Computed values

Within GGA-PBE, VReIr6 (P-6m2) (-1.5% biaxial strain in the (10-10) plane) is found to have a cell length c of 4.311 angstrom, a density of 20.59 g cm⁻³, an avg. NN distance r$_{NN}$ of 2.667 angstrom, a smallest first-neighbour distance of vanadium of 2.665 angstrom, a longest V–X distance (X = first-shell neighbor) of 2.762 angstrom and a lattice strain Δd/d$_0$ of the (10$\bar{1}$0) planes of 1.030 %.
Pb$_2$AlNbO$_6$ (P4/mmm) was studied in HSE06@PBE, where its calculated VBM–CBM gap equals 2.47 eV.
SnSi$_2$O$_6$ (C2) (at 3 gigapascals) was studied in PET-OMat-S (machine-learned potential), where its V/N equals 13.6 Å3/atom.
NbWSSe3 (P3m1) (-0.5% biaxial strain in the (0001) plane) was studied in PBE+D3(BJ), where its a equals 3.294 angstrom, its cell length c equals 12.53 angstrom, its density equals 7.698 g cm⁻³, its avg. NN distance r$_{NN}$ equals 2.519 angstrom, its smallest first-neighbour distance of selenium equals 2.548 angstrom and its longest Se–X distance (X = first-shell neighbor) equals 2.572 angstrom.